First-principles data

r²SCAN ΔSCF on r²SCAN+rVV10 geometries gives a C atom (in C2H6In; bonded to 3 H and In; one of 2 alike) of the adsorbed product of the step O-H* + InMe3 → O-InMe2* + CH4 on (OH + H)/Ge(100)-(2×1) (one pair per dimer, all OH on one side of the row) (coverage 0.78 per nm²) (remark: its lab check passed, but had no case like this; the product may have lower forms) a core-level C 1s binding energy (from the vacuum level of the adsorbate-free surface, calibrated to one measured line) of 288.39 eV.
r²SCAN+rVV10 with HSE06 band edges predicts that Ni<sub>i</sub> in ordered Ga<sub>0.5</sub>Al<sub>0.5</sub>Sb (space group P-4m2, No. 115) (an ordered alloy, in the growth that favours it most, with chemical potentials relative to the elements of -0.86 eV for Ni) (remark: a lower state may be missing; the defect may not keep this charge in a larger cell; not checked against measurements) has a formation energy with Fermi level at valence band top (charge +3) of 2.87 eV.
RPBE at r²SCAN's lattice gives Be<sub>Al</sub>–C<sub>N</sub> in Al1 N1 (charge +4, C1 symmetry, local vibrational mode: the highest of 3, mainly a stretch of N-C) a harmonic wavenumber (72-site cell, one k-point) of 1149 cm-1.
r²SCAN+rVV10 with HSE06 band edges gives Mg<sub>Al</sub> in ordered AlSb<sub>0.75</sub>As<sub>0.25</sub> (space group P-43m, No. 215) (an ordered alloy) (remark: spin-orbit coupling matters here, and is left out; may be too deep; only probably shallow; this method missed its lab check) a transition level above valence band (0/-1) of 0.12 eV and a transition level below conduction band (0/-1) of 1.30 eV.
ωB97X-D3(BJ) gives the gas-phase formation of SiI<sub>2</sub>(OH)<sub>2</sub> and H<sub>2</sub> from SiHI<sub>2</sub>OH and H<sub>2</sub>O by protonolysis a reaction entropy at 298 K and 1 bar of -27.8 J/(mol K) and a zero-point contribution to the reaction enthalpy of -15.3 kJ/mol.
rev-vdW-DF2 gives the Al(iPr-amd)Cl<sub>2</sub> fragment adsorbed on Al-terminated NiAl(100) (iPr-amd: N,N'-diisopropylacetamidinate) a longest C-N bond length within the adsorbate of 1.55 Å and a longest Al-Cl bond length within the adsorbate of 2.37 Å.
r²SCAN+rVV10 predicts that zinc blende AlN with Be on 16.7% of the cation sites and Sn on 16.7% of the cation sites (stress-free, one quasi-random Al32Be8Sn8N48 cell) has a mean Bader charge of Al of 2.49 e, a mean Bader charge of Sn of 1.99 e, a mean Bader charge of Be of 1.73 e and a mean Bader charge of N of -2.28 e.
HISS predicts that the oxygen vacancy (V_O) close to the interface of indium-terminated InP(001) with Al<sub>2</sub>O<sub>3</sub> (5.8 Å into the amorphous Al2O3 from interface 2, the lower cation-terminated (001) face of InP against Al2O3, at a site bonded to 3 Al, Fermi level at the VBM of InP, against O2 molecules) (remark: one site in one model; not checked against measurements) has a formation energy (charge +1) of 5.34 eV and a formation energy (charge 0) of 6.77 eV.
a collision-limit estimate on r²SCAN-D4//PBE0-D3(BJ) gives the gas-phase reaction Re(CF3)(CO)5 → Re(CF3)(CO)4 + CO (remark: not checked against measurements) a log10 of an upper bound on the high-pressure rate constant in s⁻¹ (200 °C) of -1.3, a log10 of an upper bound on the high-pressure rate constant in s⁻¹ (300 °C) of 2.1 and a log10 of an upper bound on the high-pressure rate constant in s⁻¹ (400 °C) of 4.5.
a collision-limit estimate on ωB97M-V//PBE0-D3(BJ) predicts that the gas-phase reaction Al(SiH3)Cl2 → Al(SiH3)Cl + Cl (remark: not checked against measurements) has a log10 of an upper bound on the high-pressure rate constant in s⁻¹ (200 °C) of -37.0, a log10 of an upper bound on the high-pressure rate constant in s⁻¹ (300 °C) of -27.6 and a log10 of an upper bound on the high-pressure rate constant in s⁻¹ (400 °C) of -20.9.
r²SCAN+rVV10 predicts that polar Pca2₁ Hf<sub>0.5</sub>Zr<sub>0.5</sub>O<sub>2</sub> with anion-site C at 1.56% and charge-compensating O vacancies at 1.56% of the O sites (stress-free, one quasi-random Hf16Zr16CO62 cell, uniform polarization reversal with oxygen crossing the cation planes, through Pbcm) has a volume per cation site (at the transition state) of 32.94 Å³ and a computed band gap (at the transition state) of 2.06 eV.
LAK on r²SCAN geometries predicts that an O atom (bonded to 3 In and 1 Zn at 1.97 to 2.25 Å) in amorphous indium gallium zinc oxide with an atomic ratio of In:Ga:Zn = 2:1:3 (defect-free, quenched sample 4) (remark: such values missed their lab check; a learned potential made the glass) has a quadrupole coupling C_Q of ¹⁷O of -2.26 MHz.
r²SCAN+rVV10//rev-vdW-DF2 predicts that SiH<sub>2</sub>I<sub>2</sub> adsorbed on a silicon-terminated NbSi<sub>2</sub>(10-12) slab precovered with 9.1 chlorine atoms per nm² (1.53 nm² cell) (remark: the same calculation in rev-vdW-DF2 missed its lab check on clean surfaces; the surface itself rearranges; the layer rearranges into a lower form than its reference; it may split as it lands; an adsorbate has partly split; an adsorbed state may be short-lived; the layer has a lower arrangement that the search missed; the search may have missed a lower arrangement of the layer; may include a further rebuilding of the surface; it binds differently on the clean surface) has a change in adsorption energy from the clean surface (positive if weaker) of 1.21 eV.
LC-ωPBE-D3(BJ)/SMD//B3LYP-D4 with no outer waters gives the aqueous conversion of [Hf(C8H4O4)(OH)2(H2O)3] (distorted pentagonal bipyramidal, singlet, ligand bound by 2 carboxyl O) to [Hf(C8H4O4)(OH)2(H2O)2] (octahedral, singlet, ligand bound by 2 carboxyl O) (balanced by liquid water; ligand, in any protonation state: phthalate) (remark: not checked against measurements) a standard Gibbs energy change at 25 °C of -19.7 kJ/mol.
r2SCAN meta-GGA predicts that Al3Sc (space group Pm-3m) (L12 structure, in uniaxial strain normal to (110), lateral lattice held) has a lowest phonon frequency (over a small supercell's wavevectors without the translations, negative if imaginary, at 18% tensile strain) of 1.21 THz and a lowest phonon frequency (over a small supercell's wavevectors without the translations, negative if imaginary, at 21% tensile strain) of 0.70 THz.
harmonic transition-state theory on RPBE//rev-vdW-DF2 gives the reaction Ti(CH3)Cl3* → Ti(CH3)Cl2* + Cl* on Al-terminated γ-TiAl(110) precovered with 6.6 C2H5 per nm² (1.37 nm² cell) (remark: the barrier may be far too high, as the path may not begin at the reactant's lowest pose; the surface itself rearranges; the layer rearranges into a higher form than its reference, and a lower one may exist; may include a further rebuilding of the surface; the barrier may be far too high, as the top wasn't joined to the reactant; no saddle, as the path falls straight to the products; may be too fast, as any rise to the separated fragments isn't counted) a log10 of the reaction probability per collision from the gas (300 °C, if the layer doesn't block it) of -41.6.
RPBE predicts that Ru segregated at the Σ7 (321)[-111] symmetric tilt grain boundary in fcc Ir (one solute atom per 0.83 nm²) (remark: the same calculation in r2SCAN missed its lab check) has a segregation energy from a substitutional site in bulk Ir (negative if bound) (most stable site) of -0.03 eV.
r²SCAN+rVV10 gives a polar o-phase (Pca21) Hf<sub>0.5</sub>Zr<sub>0.5</sub>O<sub>2</sub> (010) film with 6 layers of metal ions and vacuum on both sides (polar axis c, Hf and Zr in alternate planes, 2×1 cell, bare, doped with 1 Ti for Hf per 53 Å² cell, dopants in the outermost cation layer) (remark: not checked against measurements) a mean change on doping in the bond vectors of cation layer 1 (counted from the face near the dopants) of 0.09 Å, a mean change on doping in the bond vectors of cation layer 2 (counted from the face near the dopants) of 0.04 Å, a mean change on doping in the bond vectors of cation layer 3 (counted from the face near the dopants) of 0.01 Å, a mean change on doping in the bond vectors of cation layer 4 (counted from the face near the dopants) of 0.00 Å, a mean change on doping in the bond vectors of cation layer 5 (counted from the face near the dopants) of 0.00 Å and a mean change on doping in the bond vectors of cation layer 6 (counted from the face near the dopants) of 0.00 Å.
harmonic transition-state theory on optB88-vdW//rev-vdW-DF2 gives the decomposition of adsorbed Ti(cyclo[CCHCHCHCHCH])(C<sub>6</sub>H<sub>6</sub>) to adsorbed Ti(C<sub>6</sub>H<sub>6</sub>) and adsorbed cyclo[CCHCHCHCHCH] on the Si/Ti termination of Ti<sub>5</sub>Si<sub>3</sub>(0001) (remark: the same calculation in rev-vdW-DF2 missed its lab check on barriers; the program warned about an electronic state; a much lower path may exist) a log10 of the forward rate constant in s⁻¹ (200 °C) of -2.3, a log10 of the forward rate constant in s⁻¹ (300 °C) of 0.4, a log10 of the forward rate constant in s⁻¹ (400 °C) of 2.3 and a log10 of the backward rate constant in s⁻¹ (300 °C, per site at unit coverages) of 2.9.
rev-vdW-DF2 gives Ru on W's site beside an adatom of H in free-standing monolayer 2H-WS2 (remark: not checked against measurements) a binding energy (positive if they attract) (between neutral defects) of 1.60 eV.
r2SCAN meta-GGA predicts that wurtzite AlN co-doped with Zn on 4.17% of cation sites and O on 4.17% of anion sites (stress-free, one quasi-random Al46Zn2N46O2 cell, uniform polarization reversal through the layered hexagonal structure) has a spontaneous polarization (half the charge switched along c) of 132.9 μC/cm².
r²SCAN-D4//ωB97X-D3(BJ) gives the prereaction complex for gas-phase formation of RhH<sub>2</sub>I(PF<sub>3</sub>)<sub>3</sub> from RhH(PF<sub>3</sub>)<sub>3</sub> and HI by oxidative addition (OA) (singlet) (remark: not checked against measurements) an enthalpy at 298 K relative to the separated reactants of -47.3 kJ/mol.
HISS gives a Ge dangling bond with two Ge and one Si back-bond near the SiO<sub>2</sub>/Si<sub>0.25</sub>Ge<sub>0.75</sub>(001) interface, the Si<sub>0.25</sub>Ge<sub>0.75</sub> relaxed (0.5 Å into the Si0.25Ge0.75 from interface 2, total charge 0, reaction: Ge-H + HF → Ge-F + H2) (remark: one path at one site in one model; the products have a lower arrangement; not checked against measurements) a reverse barrier of 1.22 eV and a reaction energy (final less initial state) of 0.62 eV.
PBEsol on r²SCAN geometries gives Be interstitial in a-Mo<sub>2</sub>C (relaxed from the largest voids, mean over sites) (remark: not checked against measurements; a learned potential made the glass) a solution energy (against bulk Be) of -0.29 eV.
RPBE on r²SCAN geometries gives Zr on Ni's site in Ni2Si (space group Pnma) (the lowest of the inequivalent sites, rich limits set by the pure elements or spontaneous vacancies, ignoring other compounds) (remark: not checked against measurements) a solution energy (Ni-rich, Zr from bulk Zr) of 0.72 eV and a solution energy (Si-rich, Zr from bulk Zr) of -0.05 eV.
HSE06 hybrid DFT gives Li<sub>C</sub> in cubic diamond (C) (charge -1, spin 1, about Cs symmetry, nucleus: C with 4 C at 1.53 to 1.55 Å, 4.48 Å from the atom with the most spin, mean of 2 alike) an isotropic ¹³C hyperfine coupling a of 8.69 MHz, an axial ¹³C hyperfine coupling b (A∥ = a + 2b) of 1.51 MHz, a net spin on the atom (in its Voronoi cell) of 0.021 electrons, a net s spin on the atom (in its PAW sphere) of 0.003 electrons and a net p spin on the atom (in its PAW sphere) of 0.014 electrons.
ωB97M-V//ωB97X-D3(BJ) predicts that the gas-phase dissociative ionization e⁻ + Nb(O)H(OiPr)2 → NbH(OiPr)2⁺ + O + 2 e⁻ (remark: not checked against measurements) has a thermochemical threshold energy at 0 K of 13.87 eV.
PBEsol with a finer k-mesh on r²SCAN+rVV10 geometries gives a zero-bias junction of FE Hf<sub>0.5</sub>Zr<sub>0.5</sub>O<sub>2</sub>(001) (Pca2_1) with Ta-terminated TaN(111) on both sides (8 cation planes thick, ordered alloy, rock-salt TaN strained to fit the film, abrupt single-domain model, polarization counted from cubic fluorite, with 1 O removed for each outermost cation at its top interface, at the top electrode) (remark: the same calculation in r2SCAN+rVV10 missed its lab check; an electrode reconstructed; includes any change in the interface's bonding) a change in the electron barrier on polarization switching (pointing away from the electrode minus toward it) of 0.84 eV.
r²SCAN+rVV10 gives one Se atom on free-standing monolayer h-BN, single B vacancy with 3 rim atoms replaced by O (at the transition state for passing through) (remark: bonds of the sheet break open) a harmonic wavenumber of the guest with the sheet held still (highest mode) of 313 cm-1, a harmonic wavenumber of the guest with the sheet held still (2nd highest mode) of 278 cm-1 and a harmonic wavenumber of the guest with the sheet held still (3rd highest mode) of 101 cm-1.
r²SCAN-D4/SMD//B3LYP-D4 predicts that the aqueous cleavage of the Sn-O bond of Sn(OH)3-OIn(OH)2(H2O) (a cluster model of an oxide of In, Ga, Zn or Sn, such as IGZO or ITO) by acid hydrolysis with H3O⁺ (3 further explicit waters, etchant at 1 mol/L, hydrolysis) (remark: this method missed its lab check; the change with temperature is unreliable; the metal has fewer neighbors than in many solids, so may react far more easily than its film; the metal may hold too few waters; ωB97M-V's barriers on metals are below measured ones; forms with a further bridge, which can be much lower, were left out) has a log10 of the Eyring rate per bond in s⁻¹ (80 °C, 1 mol/L of etchant) of 5.2 and a log10 of the Eyring rate per bond in s⁻¹ (160 °C, 1 mol/L of etchant) of 6.5.
rev-vdW-DF2 gives the band of the bend of OH bonded to Si (mixed with the Si-O stretch of OH bonded to Si; motion of the slab's own bonds; the lower in wavenumber of 2 such; 4 modes per cell) at the reacting site after the step O-H* + MoOCl4 → O-MoOCl3* + HCl on hydroxylated (101) face of α-cristobalite SiO<sub>2</sub> with 4.9 OH nm⁻² present as single silanols (1.6 nm² cell) (remark: such values missed their lab check in r2SCAN+rVV10; the product may have lower forms) a harmonic wavenumber (intensity-weighted mean) of 872 cm-1.
r²SCAN+rVV10 predicts that a Cl atom (in ClF; bonded to F) of reacted ClF3 (split into ClF2 (on Hf) and F (on Hf)) on amorphous HfO2 with 6.7 F per nm² (coverage 0.84 per nm²) (remark: one small patch, and a learned potential made the glass; the surface is metastable, as it has a lower form; other products may be lower) has a bond length Cl-F of 1.73 Å and a height above the adsorbate-free surface's top heavy atom of -1.4 Å.